crystal, symmetry, case, functional, remark, isotropic ²⁷Al HFCC [MHz], ²⁷Al anisotropic hyperfine constant b (A∥ = a + 2b) [MHz]
aluminum nitride (AlN), -, "point defect V_{N}, charge -2, spin 1/2, about Cs symmetry, nucleus: Al with 3 N at 1.95 to 1.96 Å, 2.69 Å from the atom with the most spin, mean of 2 alike", PBEsol on HSE06 geometries, the isotropic part lacks core polarization, 317, 17.2
α-alumina, "R-3c, rhombohedral", "N_{O}–H_{i} complex, charge +1, spin 1/2, about C1 symmetry, nucleus: Al with 5 O at 1.82 to 2.01 Å and 1 N at 2.18 Å, 2.18 Å from the atom with the most spin", DD-PBE0 on HSE06 geometries, the isotropic part lacks core polarization, -17.4, 2.19
alpha-quartz SiO2, P3221, "Al on Si's site next to interstitial H, charge +1, spin 1/2, about C1 symmetry, nucleus: Al with 4 O at 1.66 to 1.83 Å, part of the defect, 1.76 Å from the atom with the most spin", r2SCAN on HSE06 geometries, "HSE06, which gave the structure, may spread the hole too far; the isotropic part lacks core polarization", -26.8, 0.60